DFT results

According to r2SCAN, tin-site indium (In_Sn) in AuSnSb2 (space group I-42d) (1 in 8) has a cell parameter a of 6.420 Å, a unit-cell parameter c of 12.58 Å, a ⟨d_NN⟩ (dopant site, 4-fold coordination) of 2.854 Å and a relative change in mean atomic volume of -0.118 %.
According to r2SCAN+SOC, CsCdInP2(100) surface (space group C2/m) (6.8 Å film) has an ionisation energy of 3.56 eV.
According to PBEsol, Ca3Hg2As4 (space group C2/m) has a formation enthalpy of -0.74 eV/atom.
According to PBEsol, PdAu2(10-11) surface (space group R-3m) (6.1 Å film) has a near-Fermi-level density of states (DOS, window half-width ≈ 0.2 eV) of 0.578 states/eV per atom.
According to MACE-MPA-0 (machine-learned potential), Hf2ZrTaSi2 (space group Fmm2) has a formation enthalpy of -0.68 eV/atom.
According to r2SCAN, oxygen-site fluorine (F_O) in zinc oxide (ZnO) (space group Pm-3n) (1 in 12) has a computed maximum gap around the Fermi energy of 1.218 eV and a computed E_LUMO − E_HOMO of 0.000 eV. In experiments on undoped ZnO (phase not stated), the band gap is 3.44 eV (direct, extrapolated to 0 K).
At the SCAN level, Cs2MgZnAg2S4 (space group C222) (remark: doubtful: it includes the strain energy of another functional's geometry) shows a mixing enthalpy with respect to Cmme CsMgAgS2 and Cmme CsZnAgS2 of -2.049 meV atom⁻¹.
According to GAM, a neutral Ca interstitial in Ca3SnSe4 (space group Cmmm) (32-atom cell) has a computed maximum gap around the Fermi energy of 0.705 eV and a computed E_LUMO − E_HOMO of 0.705 eV.
At the BLYP level, the (11-20) surface of Hf2GaN (space group R-3m) (7.9 Å film) shows a computed energy band gap of 0.00 eV.
At the r2SCANh level, ScAg2CoF7 (space group Imma) (remark: not the ground state; doubtful: the result may owe much to the strain of another method's geometry) shows a computed maximum gap around the Fermi energy of 1.966 eV and a computed E_LUMO − E_HOMO of 1.966 eV.
At the HSE06 level, the neutral oxygen self-interstitial (O_i) in barium zincate (BaZnO2) (space group Cmcm) (32-atom cell, from the pure elements) (remark: doubtful: it includes the strain energy of another functional's geometry) shows a defect formation enthalpy ΔH_f of 0.50 eV.
At the LDA level, ScTiCo2(110) surface (space group P4/mmm) (8.4 Å film) shows a near-Fermi-level density of states (DOS, window half-width ≈ 0.2 eV) of 0.836 states/eV per atom, a largest atomic spin magnetic moment of 0.000 μB and a spin polarization P close to the Fermi level of -0.77 %.